DFT results

With DFT-r2SCAN, we obtain for CaAg2(SeO3)2 (C2/m) a ΔEf of -1.16 eV atom⁻¹.

Calculations on InTa2F11 (Ibam) with DFT-r2SCAN yield a ΔEf of -3.23 eV atom⁻¹.

Calculations on Cu2CoO4 (Fd-3m) with r²SCAN+U yield a ΔEf of -0.82 eV atom⁻¹.

With DFT-r2SCAN, we obtain for CaMg8Ag4 (I4/mmm) a ΔEf of -0.17 eV atom⁻¹.

Calculations on garnet-type Co3Al2Si3O12 with r²SCAN+U yield a ΔEf of -2.64 eV atom⁻¹.

With DFT-r2SCAN, we obtain for HfV6Sn4 (R-3m) a ΔEf of -0.17 eV atom⁻¹.

With DFT-r2SCAN, we obtain for Cs2KTbF6 (I4/m) a ΔEf of -3.60 eV atom⁻¹.

With DFT-r2SCAN, we obtain for HfZrSb (I4/mmm) a ΔEf of -0.59 eV atom⁻¹.